When tetragonal CsKHfO3 in I4mm, No. 107 is calculated with r²SCAN, the static relative permittivity is 10.2.
When monoclinic Ag4TeSeS6 in Cm, No. 8 (element: S) is calculated with r2SCAN, with a core hole, the site-averaged sulfur 2p3/2 XPS binding energy calculated with a core hole is 162.28 eV and the site-to-site spread in S 2p3/2 binding energy (max − min) is 2.82 eV.
When orthorhombic NaLiCaCl4 in Imma, No. 74 (temperature: 300) is calculated with Boltzmann equation in PET-MAD, on a structure that the potential relaxed and DFT didn't, the average lattice thermal conductivity at 300 K from the Boltzmann transport equation with a machine-learned potential is 2.32 W/mK, the largest principal value of the lattice thermal conductivity tensor at 300 K (machine learning interatomic potential, phonon BTE) is 2.81 W/mK, the LTC in the most thermally resistive direction at 300 K from the phonon Boltzmann equation with MLIP force constants is 2.02 W/mK, the κL,max/κL,min at 300 K (MLIP, BTE) is 1.39, the isotopically pure mean κL at 300 K (MLIP, BTE) is 2.35 W/mK and the average fractional linewidth Γ/ω at T = 300 K from the phonon BTE with an ML potential is 3.4 %.
We ran r2SCAN, of the electrons alone, at long wavelengths on orthorhombic Pb6Sb6S17 in P2_12_12, No. 18 and found that its refractive index is 3.212 and its Δn is 0.541.
We ran HSE on monoclinic Y2O2(SO4) in C2/c, No. 15 and found that its calculated VBM–CBM gap is 6.97 eV.
When tetragonal W4Os in I4/m, No. 87 is calculated with r²SCAN, the calculated density is 19.72 g cm⁻³, the E_hull (compound itself excluded from the hull) is 146 meV per atom, the cohesive energy Ec is 7.87 eV/atom and the electronic DOS g(EF) is 0.77 per eV per atom.
When tetragonal Ni3Be2Zn in P4/mmm, No. 123 is calculated with r²SCAN, the lowest principal value of ρe-ph at 300 K from the r2SCAN functional is 3.32 uOhm cm, the resistivity anisotropy ρ_max/ρ_min (r2SCAN) is 1.54, the phonon-limited electrical resistivity at 77 K from the Ziman formula is 0.44 uOhm cm, the phonon-limited temperature coefficient of resistivity α (r2SCAN, 300 K) is 0.41 % per K, the r2SCAN Drude scattering time τ at 300 K is 28.6 fs and the Drude plasma frequency calculated with r2SCAN is 6.29 eV.
We ran r²SCAN on trigonal HgSbO3 in P-31m, No. 162 and found that its calculated density is 6.71 g cm⁻³, its E_hull (compound itself excluded from the hull) is -17 meV per atom and its cohesive energy Ec is 3.49 eV/atom.
When tetragonal LaBe2N2 in P4/mbm, No. 127 is calculated with r²SCAN, the lowest optical phonon frequency is 114 1/cm, the highest zone-centre vibrational wavenumber excluding the longitudinal-optical (LO) shift is 1114 1/cm and the root-mean-square vibrational frequency is 579 1/cm.
When PbSc2Zr2O6 in I4/mmm is calculated with r²SCAN, the highest Drude plasma frequency along any direction is 4.96 eV, the root-mean-square band velocity at EF is 10.69 10⁵ m/s, the product of bulk resistivity and electron mean free path is 35.0 10⁻¹⁶ Ω m², the resistivity × electron MFP, best axis is 23.3 10⁻¹⁶ Ω m² and the spin polarization of the current (negative for minority spin) is 0.0 %.
When NaMgAlF6 in Imma is calculated with r²SCAN, the calculated density is 2.56 g cm⁻³, the E_hull (compound itself excluded from the hull) is 36 meV per atom and the cohesive energy Ec is 4.95 eV/atom.
When rhombohedral La2Ir3Al in R-3m, No. 166 is calculated with GGA-PBE, the calculated density is 12.56 g cm⁻³, the E_hull (compound itself excluded from the hull) is -23 meV per atom, the cohesive energy Ec is 6.44 eV/atom and the electronic DOS g(EF) is 0.40 per eV per atom.
When KCaF3 in Pnma is calculated with vdW-DF3-opt2, the magnetic moment is 0.00 Bohr magnetons per atom.
When CsTaF6 in R-3 is calculated with r2SCAN+rVV10, the magnetic moment is 0.00 Bohr magnetons per atom.
We ran a learned potential, Reuss's bound at 300 K, on a structure that the potential relaxed and DFT didn't on tetragonal PrNi2As2 in I4/mmm, No. 139 and found that its Reuss bulk modulus at 300 K from a machine-learning interatomic potential is 121.4 GPa.
When orthorhombic NaCaSbO4 in Pmc2_1, No. 26 is calculated with r²SCAN, the calculated density is 4.65 g cm⁻³, the E_hull (compound itself excluded from the hull) is 10 meV per atom and the cohesive energy Ec is 4.68 eV/atom.